[transition-state theory on rev-vdW-DF2//r2SCAN+rVV10] a-HfO₂ (6.7 OH/nm²), MoOCl4 adsorbed, surface cell area 1.19 nm² (remark: not checked against measurements; includes a rearrangement of the surface; one patch of a glass that a learned potential made): Arrhenius activation energy of molecular desorption at 250 °C = 1.68 eV, common logarithm of k_des in s⁻¹ for the molecularly adsorbed species leaving intact at 150 °C = -2.2, common logarithm of k_des in s⁻¹ for the molecularly adsorbed species leaving intact at 250 °C = 1.6, common logarithm of k_des in s⁻¹ for the molecularly adsorbed species leaving intact at 350 °C = 4.2, common logarithm of k_des in s⁻¹ for the molecularly adsorbed species leaving intact at 450 °C = 6.1
[transition-state theory on ωB97M-V//r2SCAN+rVV10] a-SiO₂ (4.1 OH/nm²), HfCl4 adsorbed on a full inhibitor layer of octylphosphonic acid (bound by OctPO3H2 + OH* → PC8H18O3* + H2O; 4.1 per nm²), surface cell area 1.45 nm² (remark: not checked against measurements; one patch of a glass that a learned potential made; the slab has a lower form; with estimated vibrations): Arrhenius activation energy of molecular desorption at 250 °C = 0.43 eV, common logarithm of k_des in s⁻¹ for the molecularly adsorbed species leaving intact at 150 °C = 11.3, common logarithm of k_des in s⁻¹ for the molecularly adsorbed species leaving intact at 250 °C = 12.3, common logarithm of k_des in s⁻¹ for the molecularly adsorbed species leaving intact at 350 °C = 12.9